Calculated properties

compound; symmetry; case; method; remark; result
aniline adsorbed on bare anatase TiO2(001); -; undissociated, 0.78 molecules/nm²; HSE06-D3//r2SCAN+rVV10; "the real surface's reconstruction is left out; the surface is metastable, as it has a lower form; a bond of the surface opens"; adsorption energy (negative if bound) -2.21 eV
α-Al2O3; -; Zr_Al–H_i, charge state -1, total spin 1/2, approximate point group C1; r2SCAN on HSE06 geometries; -; "net spin on all the Al atoms 0.04 electrons; net spin on all the H atoms 0.05 electrons; net spin on all the O atoms 0.26 electrons; net spin on all the Zr atoms 0.65 electrons"
reaction Cu(hfac)(cod)* → Cu(CF3C(O)CC(CF3)O)(cod)* + H* on Al/Cu-terminated θ-CuAl2(101); -; cod: 1,5-cyclooctadiene, hfac: hexafluoroacetylacetonate; harmonic transition-state theory on optB88-vdW//rev-vdW-DF2; "the same calculation in rev-vdW-DF2 missed its lab check on barriers; the surface itself rearranges; the barrier may be too low, as DFT didn't follow the whole path; a much lower path may exist; it probably has a faster way to split"; "log10 of the forward rate constant in s⁻¹ (200 °C) -5.2; log10 of the forward rate constant in s⁻¹ (300 °C) -1.8; log10 of the forward rate constant in s⁻¹ (400 °C) 0.6; log10 of the backward rate constant in s⁻¹ (300 °C, per site at unit coverages) 3.4; log10 of the reaction probability per collision from the gas (300 °C) 0.0"
β-Ga2O3; C2/m, #12; Li_Ga–Zr_Ga, charge 0, spin 1/2, on the Ga site with 4 O at a mean 1.84 Å and the Ga site with 6 O at a mean 2.00 Å, about C1 symmetry, nucleus: Ga with 4 O at 1.83 to 1.86 Å, 3.28 Å from the atom with the most spin; PBEsol on HSE06 geometries; the isotropic part lacks core polarization; "isotropic ⁶⁹Ga hyperfine coupling a -22.3 MHz; axial ⁶⁹Ga hyperfine coupling b (A∥ = a + 2b) 0.71 MHz"
amorphous Ga-Zn oxide (Ga:Zn = 1:5); -; "H atom (of a hydroxyl; nearest O at 0.965 and 2.69 Å; its O has Zn at 2.05 Å (which has 4 O), Zn at 2.13 Å (4 O), Zn at 2.47 Å (5 O)) at interstitial H (charge -1; as a hydroxyl; nearest metals Zn at 2.4 Å, Zn at 2.6 Å, Zn at 2.7 Å, Zn at 2.7 Å and Zn at 2.7 Å)"; HSE06 on r2SCAN geometries; "such values missed their lab check, which had only other elements; a learned potential made the glass; metals trap two of the electrons, and in HSE06 such forms are almost never as stable as charge +1; includes a lasting rearrangement of the glass"; "quadrupole coupling C_Q of ²H 0.310 MHz; field-gradient asymmetry η 0.02"
gaseous MnCp(CO)(CNMe); -; name: carbonyl(cyclopentadienyl)(methyl isocyanide)manganese; G0W0@ωB97X-D3(BJ)//ωB97X-D3(BJ); "not checked against measurements; a ground state's spin is unsure"; "binding energy of occupied level 1 (counted from the highest, with levels of like energy grouped) 5.9 eV; binding energy of occupied level 2 (counted from the highest, with levels of like energy grouped) 6.2 eV; binding energy of occupied level 3 (counted from the highest, with levels of like energy grouped) 6.6 eV; binding energy of occupied level 4 (counted from the highest, with levels of like energy grouped) 7.3 eV; binding energy of occupied level 5 (counted from the highest, with levels of like energy grouped) 7.6 eV; binding energy of occupied level 6 (counted from the highest, with levels of like energy grouped) 8.7 eV"
clean titanium (0001) surface; -; ordered monolayer of the thiol C18H38S (R-SH → RS* + ½ H2, R = octadecyl), surface density 3.85 molecules per nm², 2 in each cell; rev-vdW-DF2; "not checked against measurements; r2SCAN+rVV10's magnetism here may be an artefact; without spin, though the layer may be magnetic"; "reaction energy per molecule (from the uncoated surface and the gas, negative if favourable) -4.33 eV; reaction energy per area (from the uncoated surface and the gas, negative if favourable) -16.7 eV/nm²"
rock-salt MgO; -; F_O–V_O, lowest-energy state along the hop path; HSE; "the pair may not be bound; not checked against measurements"; "relaxation volume (charge +3, Fermi level at the valence band top) 10.2 Å³; relaxation volume (charge +3, Fermi level at the conduction band bottom) 41.2 Å³"
CH3CH2OH* → CH3CHOH* + H* on acac-precovered Ir(111) (3.1 acac/nm²); -; 1.61 nm² cell, acac: acetylacetonate; harmonic transition-state theory on r2SCAN+rVV10//rev-vdW-DF2; "the same calculation in rev-vdW-DF2 missed its lab check on clean surfaces' barriers; the layer has a lower arrangement that the search missed; the search may have missed a lower arrangement of the layer"; "log10 of the forward rate constant in s⁻¹ (200 °C) 4.4; log10 of the forward rate constant in s⁻¹ (300 °C) 5.9; log10 of the forward rate constant in s⁻¹ (400 °C) 7.0; log10 of the reaction probability per collision from the gas (300 °C, if the layer doesn't block it) -6.3"
Sb atom dissolved interstitially in amorphous AlN; -; charge: +1, configurational average over supercells; r²SCAN; "not checked against measurements; a learned potential made the glass; a lower path may be missing"; barrier to migrate 10 Å from its lowest site 5.58 eV
reaction SiBr* + H* → HBr* + Si* on Mo/Si-terminated tetragonal MoSi2(110); -; -; harmonic transition-state theory on r2SCAN+rVV10//rev-vdW-DF2; "the same calculation in rev-vdW-DF2 missed its lab check on barriers; the path's real top is probably higher; only an estimate, as no saddle converged"; "log10 of the forward rate constant in s⁻¹ (200 °C, per site at unit coverages) -0.9; log10 of the forward rate constant in s⁻¹ (300 °C, per site at unit coverages) 1.4; log10 of the forward rate constant in s⁻¹ (400 °C, per site at unit coverages) 3.1; log10 of the backward rate constant in s⁻¹ (300 °C, per site at unit coverages) 8.3"
clean β-Si3N4(0001) surface; -; "B atom (bonded to 4 H and B; 2.9 Å above the adsorbate-free surface's top heavy atom) of intact adsorbed B2H6, 0.67 nm⁻² coverage"; HSE06 ΔSCF on r2SCAN+rVV10 geometries; "its lab check passed, but had no case like this; the surface is metastable, as it has a lower form; at best metastable, as a reacted form is lower"; core-level B 1s binding energy (from the vacuum level of the adsorbate-free surface, calibrated to one measured line) 195.99 eV
TaN; P-6m2; I migration by the interstitial mechanism, at rest I takes a site of N and pushes that atom out, at the highest saddle for diffusion in three dimensions, I next to 2 N and 3 Ta, host N displaced off the lattice sites; r²SCAN; -; "shortest I-N distance 1.83 Å; shortest I-Ta distance 2.35 Å; distance of I from the nearest ideal N site (a vacated one) 0.71 Å"
the reaction HfBr2* → HfBr* + Br* on Hf/N-terminated HfN(100); -; -; harmonic transition-state theory on rev-vdW-DF2; this method missed its lab check on barriers; "log10 of the forward rate constant in s⁻¹ (200 °C) 0.8; log10 of the forward rate constant in s⁻¹ (300 °C) 2.9; log10 of the forward rate constant in s⁻¹ (400 °C) 4.3; log10 of the backward rate constant in s⁻¹ (300 °C, per site at unit coverages) 10.1"
amorphous In-Ga oxide (In:Ga = 2:1); -; "H atom (neighbours Ga at 1.75 Å (which has 4 O), Ga at 1.77 Å (4 O); nearest O at 2.56 and 2.69 Å) at an O vacancy holding two H (charge +2; as one H on metal and a hydroxyl; the missing O was bonded to 1 In and 2 Ga; nearest metals Ga at 1.8 Å, Ga at 2.0 Å, In at 2.6 Å, In at 3.3 Å and In at 3.3 Å)"; r²SCAN; "such values missed their lab check, which had only other elements; a learned potential made the glass; includes a lasting rearrangement of the glass"; "quadrupole coupling C_Q of ²H 0.073 MHz; field-gradient asymmetry η 0.08"
N_Si point defect near the SiO2/Si(001) interface; -; Si side of interface 2, 1.4 Å in, site bound to 4 Si; HSE; "one site in one model; this method missed its lab check"; "vertical level above valence band of Si (charge 0 to -1) 1.21 eV; relaxation energy after the vertical transition (charge 0 to -1) 0.28 eV; vertical level above valence band of Si (charge -1 to 0) 0.56 eV; relaxation energy after the vertical transition (charge -1 to 0) 0.37 eV; mass-weighted displacement ΔQ between the charge states (0/-1) 2.8 amu^½ Å"
wurtzite AlN; P6_3mc, #186; Hf_Al–Li_Al, charge 0, spin 1/2, about C1 symmetry, nucleus: Al with 4 N at 1.87 to 1.89 Å, 1.89 Å from the atom with the most spin, the lower in isotropic coupling's size of 2 such; r2SCAN on HSE06 geometries; the sign means little, as η is near 1; quadrupole coupling eQVzz/h of ²⁷Al 2.87 MHz
Si-C bond cleavage of the SiF3-CH2Cl cluster by the HF2⁻ anion in aqueous solution (pristine or plasma-exposed low-k film model); -; associative attack at 1 molar etchant, with 3 more water molecules included explicitly; ωB97M-V/C-PCM//B3LYP-D4; this method missed its lab check; "Gibbs energy of the reactant complex relative to the separated reactants (25 °C) 33.4 kJ/mol; Gibbs energy of the first intermediate relative to the separated reactants (adduct, 25 °C) -13.4 kJ/mol; Gibbs energy of the second transition state relative to the separated reactants (Si-F forms and H transfer, 25 °C) 4.5 kJ/mol; Gibbs energy of the second intermediate relative to the separated reactants (adduct, 25 °C) -2.3 kJ/mol; Gibbs energy of the third transition state relative to the separated reactants (Si-C breaks and 2 H transfers, 25 °C) 72.3 kJ/mol; Gibbs energy of the product complex relative to the separated reactants (25 °C) -148.8 kJ/mol"
gas-phase ion-pair formation e⁻ + GeCl2(NMe3) → GeCl(NMe3)⁺ + Cl⁻ + e⁻; -; -; CCSD(T)//ωB97X-D3(BJ); not checked against measurements; thermochemical threshold energy at 0 K 6.60 eV
amorphous In-Ga mixed oxide with a molar In-to-Ga ratio of 3:1; -; "Ga atom (bonded to 4 O; 3.90 Å from the defect) at an O vacancy with one H 3.6 Å away (charge -1; as H on metal; the missing O was bonded to 3 In and 1 Ga; the metals nearest to the vacant site are Ga at 1.3 Å, In at 1.7 Å, In at 2.6 Å, In at 2.6 Å and In at 3.7 Å)"; r²SCAN; "such values missed their lab check; a learned potential made the glass; metals trap two of the electrons, and in HSE06 such forms are almost never as stable as charge +1"; "quadrupole coupling C_Q of ⁷¹Ga -14.4 MHz; field-gradient asymmetry η 0.70"
wurtzite GaN; P63mc; Ni on Ga's site, charge -1, 2 unpaired electrons, no free-carrier scattering, 1e20 defects/cm³, averaged over directions; r2SCAN + T-matrix and Boltzmann transport; "this method missed its lab check on dopants that give free carriers; the defect's scattering is probably a little low; leaves out scattering by the defect's spin or reorientation"; "reduction of the lattice thermal conductivity at 300 K 45 %; added thermal resistivity at 300 K 3.4 m K/kW"
NO adsorbed on N(CH3)2-precovered Mo(110) with 4.5 N(CH3)2 per nm²; -; 1.12 nm² surface supercell; optB88-vdW//rev-vdW-DF2; "the same calculation in rev-vdW-DF2 missed its lab check on clean surfaces; the layer rearranges into a higher form than its reference, and a lower one may exist"; "adsorption energy (negative if bound) -3.44 eV; change in adsorption energy from the clean surface (positive if weaker) 0.36 eV"
zircon-type ZrSiO4; -; diffusion of interstitial nitrogen, path: the lowest for long-range travel, charge -3; HSE; "a rival form or path lies close; not checked against measurements"; "lowest principal value of the saddle's elastic dipole less the ground state's orientation average (positive if it expands the crystal) -11.4 eV; middle principal value of the saddle's elastic dipole less the ground state's orientation average (positive if it expands the crystal) -8.0 eV; highest principal value of the saddle's elastic dipole less the ground state's orientation average (positive if it expands the crystal) 0.1 eV"
interstitial O near the interface of amorphous HfO2 on amorphous In2O3; -; 2.5 Å into the amorphous HfO2 from interface 1, bonded to 2 Hf + 1 O at charge +2, bonded to 3 Hf at charge -2; HSE; "one site in one model; includes a wider rearrangement of the stack; the defect moves or rebonds away from this site; not converged with the cell's size; its depth differs with its charge; this method missed its lab check"; "transition level above valence band of amorphous In2O3 (+2/-2) 1.01 eV; transition level below conduction band of amorphous In2O3 (+2/-2) 1.02 eV; transition level above valence band of amorphous HfO2 (+2/-2) 1.29 eV; transition level below conduction band of amorphous HfO2 (+2/-2) 4.26 eV"